Simulation summary

At the DFT-r2SCAN level, a NbS/BeTe(110) Schottky contact shows a specific interfacial energy of 0.00 J m-2. According to DFT-r2SCAN, TaIr on CdSe(10-10) has a specific interfacial energy of 1.01 J m-2. According to DFT-r2SCAN, a NiSb2/Ge(100) Schottky contact has a specific interfacial energy of 0.66 J m-2. According to DFT-r2SCAN, a MoPt2Si3/BeTe(001) Schottky contact has a specific interfacial energy of 1.23 J m-2.